InB3N4 in Cm, No. 8, (001) plane strained biaxially by +1%, remaining dimensions unchanged
functional: MS1
theoretical E_gap: 0.99 eV

K2TlInCl8 in I-4, No. 82
functional: r2SCAN
theoretical E_gap: 3.05 eV

Li2BeSiTe4 in I-4
functional: HSE06
theoretical E_gap: 2.23 eV

ZnCoP2O7 in P1, No. 1
functional: PBEsol+DMFT
theoretical E_gap: 4.41 eV

ZnHgS2 in Pmn2_1, No. 31, -0.75% biaxial strain parallel to (001)
functional: HSE06
theoretical E_gap: 1.50 eV

Cs2CaCd2S4 in C2/m, No. 12, [100] axis strained by +2.4%, remaining dimensions unchanged
functional: HSE06
theoretical E_gap: 2.98 eV

CuTl3As2Se2 in P-4m2, on the lattice of CuIn3As2Se2
functional: SCAN
theoretical E_gap: 0.00 eV

Ba2MgSeO6 in Fm-3m, No. 225
functional: MN15
theoretical E_gap: 5.42 eV

Ag5Al in P4/mmm, at 1.5 GPa
functional: r2SCAN
theoretical E_gap: 0.00 eV

AgInC4N4 in P-43m, No. 215, at a pressure of 6 GPa
functional: mBJ
theoretical E_gap: 4.46 eV

Mg2SnSiN4 in I-42m, No. 121, at a pressure of 20 GPa
functional: HSE06
theoretical E_gap: 3.38 eV

TiO in P-62m, No. 189, +1.5% biaxial strain parallel to (0001)
functional: HSE12
theoretical E_gap: 0.00 eV